DFT results

| Compound | System | Theory | Remark | Result |
|---|---|---|---|---|
| dissociation of adsorbed 1,3-cyclohexadiene into adsorbed cyclo[CH₂CHCHCHCHCH] and adsorbed H on Mo(111) | chd: 1,3-cyclohexadiene | RPBE//rev-vdW-DF2 | - | activation energy (Ea) relative to the adsorbed reactant state 0.35 eV; saddle-point energy with respect to the gaseous reactant -0.60 eV |
| splitting of CH₃C(CH)O* into co-products CH₃CO* and CH* on the (0001) face of ruthenium | - | optB88-vdW//rev-vdW-DF2 | the same calculation in rev-vdW-DF2 missed its lab check | activation energy (Ea) relative to the adsorbed reactant state 0.51 eV |
| cyclo[C(O)CCHCH₂CCHCHCH₂]_ads → cyclo[CCCH₂CHCHCCH₂CH]_ads + O_ads at the rhodium (211) surface | - | optB88-vdW//rev-vdW-DF2 | the same calculation in rev-vdW-DF2 missed its lab check | activation energy (Ea) relative to the adsorbed reactant state 0.80 eV |